When an O atom (bonded to 2 In and 1 Ga at 1.86 to 2.13 Å) in amorphous InGaZnO_x (In/Ga/Zn molar ratio 1/1/2) (melt-quench model no. 2, without defects) is calculated with HSE06 on r²SCAN geometries (remark: such values missed their lab check; a learned potential made the glass), the nuclear quadrupole coupling constant C_Q of ¹⁷O is 5.89 MHz.